* Ruddlesden-Popper cesium tetrachlorocadmate: HSE06 hybrid DFT calculated lowest direct bandgap 5.05 eV
* LiSiBO4 [#82]: HSE06 hybrid DFT static εr 6